{"compound": "Pd3Ir2", "space_group": "#71", "method": "PBE", "electronic DOS in a window of about ±0.2 eV centered on the Fermi energy [states/eV per atom]": 1.341}
{"compound": "HfZr3O8", "space_group": "I-42m", "system": "Ta substituting for Zr (site 1 of 2), 1 in 12", "method": "MACE-MPA-0 (machine-learned potential)", "substitution energy E_sub [eV]": 1.17}
{"compound": "NbTiCN", "space_group": "#187", "system": "point defect Mn_Ti (next to 5 N), 16.7% Mn doping", "method": "r²SCAN", "electronic DOS in a window of about ±0.4 eV centered on the Fermi energy [states/eV per atom]": 0.456, "spin polarization near the Fermi level [%]": -2.54, "highest spin magnetic moment among all atomic sites [Bohr magnetons]": 3.122}
{"compound": "VNbTi2O8", "space_group": "#1", "system": "neutral point defect H_i, periodic cell with 36 atoms", "method": "HSEsol", "remark": "doubtful", "net spin magnetic moment per cell [Bohr magnetons]": 7}